[DFT-r2SCAN] Rh₅Sc₂B₂Si in P4/mbm, no. 127, N_B defect, sublattice concentration 1/8 (remark: doubtful: the result may have an error that comes from the set-up or the analysis): doped-site bond distance d_avg, averaged over the 6 nearest neighbours = 2.201 Å